Calculated properties

With RPBE//rev-vdW-DF2, we obtain for CH3* + O* → CH2* + OH* on Ir(211) an activation barrier from the separately adsorbed reactants of 1.50 eV.
With rev-vdW-DF2, we obtain for the reaction TiCpCl3* + Si* → TiCpCl2* + SiCl* on Si-terminated C54-TiSi2(111) (remark: this method missed its lab check; the surface itself rearranges; the barrier may be too low, as DFT didn't follow the whole path; DFT didn't follow the whole path; the saddle is mainly another motion than the bond's breaking) an activation barrier from the separately adsorbed reactants of 0.46 eV.
With optB88-vdW//rev-vdW-DF2, we obtain for the reaction between the adsorbates Ti(N(CH3)2)2Cl2 and AlI2 that leaves Ti(N(CH3)2)2Cl and AlClI2 bound to the aluminum-terminated (110) face of gamma-TiAl (remark: the same calculation in rev-vdW-DF2 missed its lab check; a lower minimum lies just before the saddle) an activation barrier from the separately adsorbed reactants of 0.40 eV.
With RPBE//rev-vdW-DF2, we obtain for the reaction RuCl* + H* → Ru* + HCl* on Ru/Si-terminated CsCl-type RuSi(110) (remark: the top lies below the separated reactants or products) an activation barrier from the separately adsorbed reactants of 1.45 eV.
With RPBE//rev-vdW-DF2, we obtain for CCHCHCHCHO* + O* → CCHCHCHCO* + OH* on Rh(211) an activation barrier from the separately adsorbed reactants of 1.60 eV.
With optB88-vdW//rev-vdW-DF2, we obtain for the reaction CH3CC* + O* → CH2CC* + OH* on W(110) (remark: the same calculation in rev-vdW-DF2 missed its lab check) an activation barrier from the separately adsorbed reactants of 1.80 eV.
With r2SCAN+rVV10//rev-vdW-DF2, we obtain for adsorbed SiCl + adsorbed H → adsorbed HCl + adsorbed Si over Co(0001) (remark: the same calculation in rev-vdW-DF2 missed its lab check; the path may rise further; only an estimate, as no saddle converged) an activation barrier from the separately adsorbed reactants of 2.96 eV.
With RPBE//rev-vdW-DF2, we obtain for the reaction RhCl(PF3)2* + H* → Rh(PF3)2* + HCl* on Si-terminated MnP-type RhSi(011) (axes b < a < c) an activation barrier from the separately adsorbed reactants of 1.32 eV.